Calculated properties

* GdAgSi (P-62m, hexagonal): HSEsol magnetization M 2.35 μB/atom
* HoVO4 (holmium vanadate) (I41/amd, tetragonal), (110) face, 5.0 Å thick film: HSE06 hybrid DFT magnetization M 0.67 μB/atom
* (010) FeBi2HfO6 surface (P21/c, monoclinic), 12.0 Å thick film: r2SCAN meta-GGA magnetization M 0.40 μB/atom
* Cu2BiO4 (I41/a, tetragonal): r2SCAN meta-GGA magnetization M 0.14 μB/atom